Compound; Space group; System; Theory; Remark; Result
bare Co(0001); -; "surface Co atom (bonded to 9 Co, and to B and Cl of the adsorbate; 0.1 Å above the adsorbate-free surface's top heavy atom; one of 3 alike) beside the adsorbed product of the step BCl3 → BCl2* + Cl*, coverage 1.19 per nm²"; RPBE ΔSCF on r2SCAN+rVV10 geometries; "its lab check passed, but had no case like this; the product may have lower forms; about the mean of a spin-split line"; EB(Co 2p3/2) − EB(substrate Co 2p3/2) -0.07 eV
loss of one H atom from adsorbed CH3CC to the surface, forming CH2CC* and H*, on Si-terminated Mo5Si3(110); -; -; harmonic transition-state theory on RPBE//rev-vdW-DF2; the barrier may be too low, as DFT didn't follow the whole path; "log10(kf/s⁻¹) at 200 °C -3.9; log10(kf/s⁻¹) at 300 °C -1.2; log10(kf/s⁻¹) at 400 °C 0.8; log10 of the reverse rate coefficient in s⁻¹ per surface site at 300 °C, for unit coverages of the reacting species 3.8"
surface reaction CH3CH2NHCH3_ads → CH3CHNHCH3_ads + H_ads on CoSi2(110), Co/Si termination; -; -; RPBE//rev-vdW-DF2; -; "barrier height from the adsorbed reactant to the transition state 1.23 eV; ETS − E(gas-phase reactant) 0.80 eV"
a-GaZnO (Ga:Zn = 1:1); -; "O atom (bonded to 2 Ga and 1 Zn; 3.07 Å from the defect) at interstitial H (charge -1; as H on metal; nearest metals Zn at 1.6 Å, Ga at 1.8 Å, Zn at 2.4 Å, Ga at 3.0 Å and Zn at 3.1 Å)"; r2SCAN meta-GGA; "not checked against measurements; a learned potential made the glass; usually not the lowest form at this charge; without the cell's charged background, about 0.2 eV higher per unit of positive charge; with the core hole its sign may differ"; "initial-state contribution to the O 1s binding energy shift from the average over O atoms in the defect-free film -0.60 eV; O 1s BE shift (initial state only, same atom, defective minus pristine) -0.14 eV"
reaction [CoCl2]2(g) + 8 SiHCl3(g) → Co2Si(s) + 7 SiCl4(g) + 4 H2(g); -; -; ωB97M(2) with measured sublimation enthalpies and rev-vdW-DF2's formation energy of the solid; the same calculation in ωB97M-V missed its lab check; reaction enthalpy ΔH at T = 298 K -4.68 eV
hydroxylated m-HfO2(001) surface at a bridging OH coverage of 7.6 nm⁻²; -; "band of the rock of CH3 bonded to Si (the 3rd highest in wavenumber of 3 such; one mode per cell) at the reacting site after the step O-H* + SiMe3(NMe2) → O-SiMe3* + HNMe2, supercell cross-section 1.1 nm²"; DFT (PBEsol); "such values missed their lab check in r2SCAN+rVV10; the product may have lower forms"; vibrational frequency in the harmonic approximation 642 cm-1
Fd-3m diamond doped to a level of 5.5×10²¹/cm³ by replacing 3.12% of its C with Ge; -; periodic dopants in charge state q = 0, undoped lattice parameters from r2SCAN, w/o SOC; HSE06 on r2SCAN geometries; not checked against measurements; rms electron–defect scattering matrix element of the dopant multiplied by supercell volume Ω, for q = 1.25 Å⁻¹ at 0.34 eV from the conduction band edge 23 eV Å³
amorphous InGaZnO4 of low density (4.75 g/cm³); -; "H atom (neighbours In at 1.76 Å (which has 3 O), In at 2.37 Å (4 O); nearest O at 2.40 and 2.79 Å) at an O vacancy holding one H (charge 0; as H on metal; the missing O was bonded to 3 In; nearest metals In at 2.2 Å, In at 2.3 Å, In at 2.4 Å, Zn at 3.2 Å and In at 3.7 Å)"; LAK on r2SCAN geometries; "a learned potential made the glass; it may ionize in a larger cell; this form is never the stable one in HSE06"; atomic s spin population ρs in the PAW sphere 0.004 electrons
1L TaOFCl (NbOI2 prototype) with alternating Cl and F bridges and Cl-bridged metal dimers; -; relaxed from a polar initial structure; DFT-LDA; "not checked against measurements; it has no polar well"; "lattice constant along the metal–oxygen chains 3.814 Å; lattice constant along the halide-bridged axis 6.154 Å; thickness between the outermost atomic planes 3.83 Å; metal-metal distance alternation across the halogen bridges, long minus short 0.407 Å"
one Sb adatom on the H-saturated 4H-SiC(0001) surface, a single H on each topmost Si atom; -; -; transition-state theory on HSE06//r2SCAN+rVV10 with r2SCAN+rVV10's prefactor; "the same calculation in r2SCAN+rVV10 missed its lab check on barriers; it may desorb before it hops; it has partly or wholly broken a bond of the surface"; "single-path hopping rate in the most favourable direction at 25 °C 2.2e-15 s⁻¹; single-path hopping rate in the most favourable direction at 100 °C 1e-09 s⁻¹; single-path hopping rate in the most favourable direction at 250 °C 0.0031 s⁻¹; single-path hopping rate in the most favourable direction at 400 °C 12 s⁻¹"
a-In–Ga–Zn–O with cation ratio In:Ga:Zn = 2:1:2; -; In atom (bonded to 6 O at 2.07 to 2.40 Å), undefected host, quenched structure no. 7; r2SCAN with semicore states; "such values missed their lab check, which had only other elements; a learned potential made the glass"; C_Q(¹¹⁵In) 326 MHz
a-GaZnO (Ga:Zn = 1:5); -; O atom (bonded to 1 Ga and 2 Zn at 1.82 to 1.89 Å), undefected host, quenched structure no. 6; LAK on r2SCAN geometries; "such values missed their lab check; a learned potential made the glass"; ¹⁷O QCC (C_Q) 3.19 MHz
bare Ge(100), with buckled dimers (p(2×2)); -; "surface Ge atom (bonded to 3 Ge, and to N of the adsorbate; 0.6 Å below the adsorbate-free surface's top heavy atom; one of 2 alike) beside intact adsorbed Ti(NMe2)4, coverage 0.78 per nm²"; r2SCAN on r2SCAN+rVV10 geometries; -; "atoms-in-molecules (AIM) charge on Ge in the ground state 0.33 e; final-state Bader charge of Ge, including the core-hole charge 0.11 e"
beta-Si3N4; #176; B_Si–C_Si, total magnetization (μB): 1 for q = 0, 0 for q = -1, metastable minimum for q = -1; r2SCAN meta-GGA; the pair isn't bound at some charges; "generalized coordinate change ΔQ, charge states 0/-1 1.14 amu^½ Å; max. atomic displacement, 0/-1 0.11 Å"
CoCp2 adsorbed on bare In0.5Ga0.5As(110); -; coverage 0.69 per nm², intact; r2SCAN+rVV10; "this method missed its lab check; the alloy is an ordered stand-in"; adsorbate binding energy Eb (more negative = stronger binding) -1.05 eV
dissociation of adsorbed PF2 into adsorbed PF and F on Pt(111); -; -; r2SCAN+rVV10//rev-vdW-DF2; not checked against measurements; ΔrE for separately adsorbed species 0.87 eV